Relaxed structures from a DFT study of these cases:
- the reaction Ni* + Cl* + H2(g) → NiH* + HCl(g) at the added Ni atom (originally bonded to 4 Cl) on NiCl2(10-14) with one added NiCl2 unit
- the reaction NiH* + Cl* → NiHCl(g) at the added Ni atom (originally bonded to 4 Cl) on NiCl2(10-14) with one added NiCl2 unit
- the reaction Ni* + 2 Cl* → NiCl2(g) at the added Ni atom (originally bonded to 4 Cl) on NiCl2(10-14) with one added NiCl2 unit
- the reaction Ni* + 2 Cl* + H2(g) → NiHCl(g) + HCl(g) at the added Ni atom (originally bonded to 4 Cl) on NiCl2(10-14) with one added NiCl2 unit
- the etch reaction NiCl2(s) + H2(g) → NiHCl(g) + HCl(g) of bulk NiCl2 (R-3m)
- the added Ni atom (originally bonded to 4 Cl) carrying 1 H (the surface has 1 Cl fewer) on NiCl2(10-14) with one added NiCl2 unit

They can include metastable forms and reference structures, such as a clean host or a free molecule. Learned potentials proposed many of the starting structures, and made any amorphous part.

A slab (Cl49HNi25, net moment 50 μB), relaxed in r2SCAN+rVV10 with the first 18 atoms held:
75
Lattice="12.4831 0 0 -4.6805 11.5724 0 0 0 30" pbc="T T F"
Cl 9.55 1.821 6
Cl 6.689 3.749 6
Cl 3.828 5.678 6
Cl 0.968 7.607 6
Cl -1.893 9.536 6
Cl 7.73 11.464 6
Cl 4.924 1.132 6.312
Cl 2.064 3.06 6.312
Cl -0.797 4.989 6.312
Cl 8.825 6.918 6.312
Cl 5.965 8.847 6.312
Cl 3.104 10.775 6.312
Ni 7.295 1.563 6.384
Ni 4.435 3.492 6.384
Ni 1.574 5.42 6.384
Ni -1.287 7.349 6.384
Ni 8.336 9.278 6.384
Ni 5.475 11.207 6.384
Ni 4.865 1.042 8.716
Cl 7.225 1.454 8.703
Ni 2.004 2.972 8.718
Cl 4.364 3.383 8.7
Ni -0.855 4.903 8.727
Cl 1.503 5.313 8.701
Ni 8.766 6.83 8.718
Cl -1.359 7.243 8.701
Ni 5.903 8.758 8.716
Cl 8.261 9.172 8.7
Ni 3.043 10.685 8.717
Cl 5.401 11.1 8.703
Cl 2.513 0.642 8.754
Cl -0.347 2.576 8.767
Cl 9.28 4.502 8.768
Cl 6.414 6.428 8.754
Cl 3.554 8.355 8.751
Cl 0.692 10.284 8.751
Ni 2.475 0.577 11.144
Cl 4.821 0.973 11.105
Cl 1.975 2.907 11.105
Cl -0.89 4.851 11.122
Ni 6.369 6.368 11.144
Cl 8.716 6.78 11.104
Ni 3.506 8.287 11.141
Cl 5.856 8.692 11.105
Ni 0.646 10.214 11.142
Cl 2.995 10.613 11.104
Cl 0.117 0.165 11.185
Cl 9.76 2.132 11.247
Ni -0.377 2.517 11.163
Cl 6.871 4.028 11.185
Ni 9.237 4.452 11.163
Cl 4.014 5.947 11.173
Cl 1.15 7.875 11.17
Cl -1.714 9.808 11.173
Ni 0.08 0.083 13.509
Ni 6.809 3.961 13.509
Ni 3.942 5.859 13.493
Ni 1.085 7.78 13.492
Cl 3.454 8.207 13.546
Ni -1.767 9.708 13.493
Cl 0.593 10.136 13.546
Cl 2.438 0.5 13.558
Ni 9.755 2.125 13.649
Cl -0.363 2.417 13.558
Cl 9.139 4.428 13.558
Cl 6.311 6.305 13.558
Cl 7.376 1.65 13.714
Cl 5.528 11.314 13.714
Cl 4.576 3.676 13.915
Cl 1.692 5.592 13.877
Cl -1.171 7.523 13.877
Cl 8.454 9.478 13.914
Ni 8.564 0.359 15.44
H 3.048 10.691 15.539
Cl 9.784 2.169 16.015

A slab (Cl49HNi25, net moment 48 μB), relaxed in r2SCAN+rVV10 with the first 18 atoms held:
75
Lattice="12.4831 0 0 -4.6805 11.5724 0 0 0 30" pbc="T T F"
Cl 9.55 1.821 6
Cl 6.689 3.749 6
Cl 3.828 5.678 6
Cl 0.968 7.607 6
Cl -1.893 9.536 6
Cl 7.73 11.464 6
Cl 4.924 1.132 6.312
Cl 2.064 3.06 6.312
Cl -0.797 4.989 6.312
Cl 8.825 6.918 6.312
Cl 5.965 8.847 6.312
Cl 3.104 10.775 6.312
Ni 7.295 1.563 6.384
Ni 4.435 3.492 6.384
Ni 1.574 5.42 6.384
Ni -1.287 7.349 6.384
Ni 8.336 9.278 6.384
Ni 5.475 11.207 6.384
Ni 4.857 1.047 8.719
Cl 7.218 1.47 8.695
Ni 1.996 2.973 8.73
Cl 4.35 3.393 8.701
Ni -0.85 4.901 8.733
Cl 1.502 5.315 8.71
Ni 8.782 6.833 8.721
Cl -1.344 7.241 8.708
Ni 5.917 8.762 8.697
Cl 8.284 9.173 8.695
Ni 3.044 10.701 8.71
Cl 5.412 11.108 8.692
Cl 2.5 0.642 8.783
Cl -0.354 2.565 8.782
Cl 9.287 4.499 8.773
Cl 6.429 6.428 8.761
Cl 3.551 8.366 8.753
Cl 0.696 10.289 8.791
Cl 4.81 1.039 11.089
Cl 1.929 2.912 11.134
Cl -0.894 4.817 11.14
Cl 8.756 6.771 11.112
Ni 3.547 8.36 11.12
Cl 5.929 8.724 11.054
Cl 3.044 10.693 11.081
Cl 0.095 0.145 11.235
Ni 2.473 0.594 11.178
Cl 9.717 2.079 11.21
Ni -0.411 2.486 11.175
Cl 6.884 4.046 11.196
Ni 9.241 4.438 11.164
Ni 6.404 6.392 11.152
Ni 0.684 10.276 11.195
Cl 4.043 6.009 11.254
Cl -1.683 9.839 11.289
Cl 1.223 7.977 11.426
Ni 9.594 2.002 13.532
Ni 6.824 3.974 13.518
Cl 3.801 8.409 13.456
Cl 0.673 10.47 13.536
Ni 0.083 0.038 13.552
Cl 2.41 0.6 13.592
Cl -0.529 2.316 13.629
Cl 9.204 4.366 13.575
Ni 4.078 5.963 13.588
Cl 6.426 6.333 13.574
Ni -1.653 9.861 13.627
Cl 7.371 1.783 13.93
Cl 4.581 3.749 13.928
Ni 1.38 8.202 13.998
Cl 8.532 9.504 14.01
Cl 5.414 11.298 13.973
Cl 1.924 5.933 14.251
Cl -0.911 7.847 14.345
Ni 3.874 10.116 15.008
Cl 2.283 9.1 16.037
H 3.845 11.088 16.043

A slab (Cl49HNi25, net moment 48 μB), relaxed in r2SCAN+rVV10 with the first 18 atoms held:
75
Lattice="12.4831 0 0 -4.6805 11.5724 0 0 0 30" pbc="T T F"
Cl 9.55 1.821 6
Cl 6.689 3.749 6
Cl 3.828 5.678 6
Cl 0.968 7.607 6
Cl -1.893 9.536 6
Cl 7.73 11.464 6
Cl 4.924 1.132 6.312
Cl 2.064 3.06 6.312
Cl -0.797 4.989 6.312
Cl 8.825 6.918 6.312
Cl 5.965 8.847 6.312
Cl 3.104 10.775 6.312
Ni 7.295 1.563 6.384
Ni 4.435 3.492 6.384
Ni 1.574 5.42 6.384
Ni -1.287 7.349 6.384
Ni 8.336 9.278 6.384
Ni 5.475 11.207 6.384
Cl 2.523 0.654 8.732
Ni 4.864 1.049 8.708
Cl 7.219 1.457 8.695
Ni 1.998 2.982 8.725
Cl 4.357 3.396 8.703
Ni -0.855 4.906 8.743
Cl 1.502 5.324 8.71
Ni 8.771 6.819 8.73
Cl -1.353 7.243 8.71
Ni 5.905 8.741 8.7
Cl 8.267 9.155 8.698
Ni 3.038 10.685 8.7
Cl 5.4 11.087 8.7
Cl -0.346 2.589 8.759
Cl 9.286 4.509 8.774
Cl 6.416 6.414 8.754
Cl 3.548 8.349 8.779
Cl 0.687 10.281 8.758
Cl 0.169 0.155 11.053
Ni 2.482 0.585 11.122
Cl 4.806 0.996 11.089
Cl 9.719 2.118 11.138
Cl 1.941 2.909 11.123
Cl 6.849 4.047 11.134
Cl 8.732 6.744 11.135
Cl 5.899 8.659 11.072
Cl 2.984 10.659 11.072
Ni -0.421 2.483 11.158
Ni 9.226 4.408 11.191
Cl -0.904 4.821 11.159
Ni 6.383 6.357 11.155
Ni 3.548 8.371 11.178
Cl -1.687 9.804 11.175
Ni 0.65 10.252 11.154
Cl 3.997 6.036 11.294
Cl 1.213 7.926 11.298
Cl 5.56 11.077 13.035
Ni 6.766 3.833 13.434
Ni -4.64 11.527 13.356
Cl 2.384 0.481 13.539
Cl 7.201 1.595 13.484
Ni 9.528 1.734 13.549
Ni -1.767 9.724 13.497
Cl -0.55 2.217 13.574
Cl 9.096 4.188 13.623
Ni 4.054 5.886 13.597
Cl 6.351 6.277 13.591
Ni 1.14 7.957 13.62
Cl 0.586 10.245 13.581
Cl 3.556 8.549 13.705
Cl 8.456 9.392 13.836
Cl 4.521 3.667 13.879
Cl -1.104 7.576 13.953
Cl 1.846 5.832 14.106
Ni 4.204 10.431 14.704
Cl 9.402 0.693 15.725
H 3.31 10.127 15.777

A slab (Cl49HNi25, net moment 48 μB), relaxed in r2SCAN+rVV10 with the first 18 atoms held:
75
Lattice="12.4831 0 0 -4.6805 11.5724 0 0 0 30" pbc="T T F"
Cl 9.55 1.821 6
Cl 6.689 3.749 6
Cl 3.828 5.678 6
Cl 0.968 7.607 6
Cl -1.893 9.536 6
Cl 7.73 11.464 6
Cl 4.924 1.132 6.312
Cl 2.064 3.06 6.312
Cl -0.797 4.989 6.312
Cl 8.825 6.918 6.312
Cl 5.965 8.847 6.312
Cl 3.104 10.775 6.312
Ni 7.295 1.563 6.384
Ni 4.435 3.492 6.384
Ni 1.574 5.42 6.384
Ni -1.287 7.349 6.384
Ni 8.336 9.278 6.384
Ni 5.475 11.207 6.384
Ni 4.865 1.041 8.717
Cl 7.224 1.454 8.703
Ni 2.006 2.973 8.718
Cl 4.363 3.382 8.702
Ni -0.855 4.906 8.723
Cl 1.506 5.316 8.702
Ni 8.767 6.832 8.717
Cl -1.356 7.247 8.701
Ni 5.904 8.758 8.718
Cl 8.26 9.173 8.702
Ni 3.043 10.685 8.715
Cl 5.402 11.094 8.703
Cl 2.511 0.641 8.755
Cl -0.336 2.58 8.753
Cl 9.28 4.509 8.751
Cl 6.413 6.43 8.755
Cl 3.554 8.355 8.753
Cl 0.692 10.284 8.756
Ni 2.469 0.572 11.146
Cl 4.816 0.972 11.109
Cl 9.757 2.128 11.145
Ni -0.386 2.511 11.147
Cl 1.966 2.903 11.111
Ni 9.234 4.443 11.145
Cl -0.893 4.843 11.117
Ni 6.369 6.36 11.144
Cl 8.716 6.769 11.106
Ni 3.504 8.285 11.144
Cl 5.854 8.687 11.111
Ni 0.644 10.212 11.145
Cl 2.994 10.611 11.103
Cl 0.108 0.163 11.169
Cl 6.871 4.018 11.169
Cl 4.009 5.946 11.17
Cl 1.149 7.872 11.167
Cl -1.714 9.804 11.169
Ni 0.05 0.064 13.488
Ni 9.741 2.102 13.53
Ni 6.803 3.927 13.484
Ni 3.941 5.84 13.491
Ni 1.072 7.766 13.488
Ni -1.783 9.698 13.487
Cl 2.416 0.485 13.557
Cl -0.407 2.394 13.563
Cl 9.134 4.376 13.561
Cl 6.305 6.282 13.554
Cl 3.444 8.2 13.555
Cl 0.592 10.127 13.554
Cl 7.372 1.618 13.729
Cl 5.503 11.296 13.721
Cl 4.566 3.651 13.878
Cl 1.689 5.58 13.86
Cl -1.183 7.511 13.862
Cl 8.434 9.459 13.877
H 9.681 2.013 15.14
Ni 8.823 0.739 15.377
Cl 8.61 0.306 17.387

A slab (Cl49HNi25, net moment 48 μB), relaxed in r2SCAN+rVV10 with the first 18 atoms held:
75
Lattice="12.4831 0 0 -4.6805 11.5724 0 0 0 30" pbc="T T F"
Cl 9.55 1.821 6
Cl 6.689 3.749 6
Cl 3.828 5.678 6
Cl 0.968 7.607 6
Cl -1.893 9.536 6
Cl 7.73 11.464 6
Cl 4.924 1.132 6.312
Cl 2.064 3.06 6.312
Cl -0.797 4.989 6.312
Cl 8.825 6.918 6.312
Cl 5.965 8.847 6.312
Cl 3.104 10.775 6.312
Ni 7.295 1.563 6.384
Ni 4.435 3.492 6.384
Ni 1.574 5.42 6.384
Ni -1.287 7.349 6.384
Ni 8.336 9.278 6.384
Ni 5.475 11.207 6.384
Ni 4.863 1.039 8.715
Cl 7.22 1.447 8.703
Cl -0.323 2.574 8.737
Ni 2.014 2.978 8.712
Cl 4.367 3.38 8.701
Cl 9.271 4.517 8.731
Ni -0.857 4.907 8.708
Cl 1.508 5.318 8.699
Ni 8.759 6.839 8.723
Cl -1.36 7.25 8.7
Ni 5.903 8.751 8.727
Cl 8.259 9.18 8.704
Ni 3.04 10.676 8.715
Cl 5.4 11.09 8.702
Cl 2.503 0.638 8.767
Cl 6.412 6.435 8.782
Cl 3.551 8.348 8.762
Cl 0.684 10.28 8.76
Cl 4.816 0.974 11.101
Cl 9.795 2.097 11.056
Ni -0.37 2.527 11.119
Cl 1.973 2.911 11.107
Ni 9.214 4.445 11.114
Cl -0.891 4.846 11.084
Cl 8.722 6.783 11.112
Cl 5.851 8.693 11.13
Ni 0.642 10.216 11.149
Cl 2.995 10.6 11.101
Ni 2.476 0.589 11.152
Cl 6.86 4.056 11.232
Cl 4.013 5.953 11.202
Ni 6.376 6.357 11.206
Cl 1.137 7.878 11.184
Ni 3.504 8.276 11.158
Cl -1.729 9.822 11.205
Cl 0.097 0.166 11.251
Cl 7.362 1.566 13.426
Ni 9.694 2.095 13.374
Cl 9.219 4.365 13.461
Ni 3.95 5.83 13.52
Ni 1.068 7.778 13.503
Ni -1.78 9.746 13.522
Ni 0.14 0.195 13.573
Cl 2.466 0.553 13.577
Cl -0.431 2.434 13.553
Cl 6.313 6.277 13.631
Cl 3.439 8.21 13.571
Cl 0.59 10.147 13.563
Ni 6.843 3.881 13.713
Cl 4.531 3.648 13.897
Cl 1.672 5.598 13.885
Cl -1.203 7.56 13.9
Cl 8.406 9.598 13.993
Cl 9.972 0.071 14.566
Ni 8.597 1.63 15.393
Cl 7.409 3.307 16.025
H 9.461 1.847 16.502
